Within harmonic transition-state theory on r2SCAN+rVV10//rev-vdW-DF2, the reaction Rh(C2H4)2(Cp)* + O* → Rh(C2H4)2* + cyclo[CH(O)CHCHCHCH]* on Rh(111) (remark: the same calculation in rev-vdW-DF2 missed its lab check on barriers; the barrier may be too low, as DFT didn't follow the whole path; only an estimate, as no saddle converged; the slab's lower magnetic state isn't used) is found to have a common logarithm of the rate constant of the back reaction in s⁻¹ per site, at 300 °C and unit coverages of 1.9.